Computed values

Calculations on rhombohedral Al2PtSr (#160) with PET-OMat-S (machine-learned potential) yield a formation energy per atom of -0.7 eV/atom.
With TM, we obtain for rhombohedral Ni3IrY2 (#166) a formation energy per atom of -0.5 eV/atom.